| Crystal | Symmetry | Functional | Calculated smallest direct gap [eV] |
|---|---|---|---|
| ordered Hf0.5Ti0.5O2 | I-4m2 | GW (G0W0@PBE) | 4.384 |